Calculated properties

## loss of one F atom from adsorbed IrF$_6$ to the Ir(211) surface, leaving IrF$_5$* and F*, at a NH precoverage of 7.3 per nm², A = 1.09 nm²
optB88-vdW//rev-vdW-DF2 results
remark: the same calculation in rev-vdW-DF2 missed its lab check on clean surfaces' barriers; includes a transfer of charge that depends on the cell, and is probably overstated; the layer rearranges into a higher form than its reference, and a lower one may exist
E$_{TS}$ − E$_{IS}$, with the adsorbed reactant as initial state: 0.86 eV